With optPBE-vdW, we obtain for Ba3In2O4S2 (101) (I4/mmm, No. 139) (4.2 Å film) a calculated band gap of 1.1 eV.

With DFT (r2SCAN), we obtain for InGaAsSb (P4mm, No. 99) a calculated band gap of 0.0 eV.

Calculations on UNi2As2 (P4/nmm, No. 129) with PBEsol+SOC yield a calculated band gap of 0.0 eV.

With DFT (r2SCAN), we obtain for MnFe7 (100) (I4/mmm, No. 139) (7.9 Å film) a calculated band gap of 0.0 eV.

With hybrid DFT (HSE06), we obtain for Y8FeGa2 (110) (C2/m, No. 12) (4.8 Å film) a calculated band gap of 0.0 eV.

With hybrid DFT (HSE06), we obtain for ZrTiMo2C4 (010) (C2/m, No. 12) (7.7 Å film) a calculated band gap of 0.0 eV.

Calculations on RuNiCuAl2 (110) (I4mm, No. 107) (8.4 Å film) with HISS yield a calculated band gap of 0.0 eV.

Calculations on ScPtAgZn (F-43m, No. 216) with hybrid DFT (HSE06) yield a calculated band gap of 0.0 eV.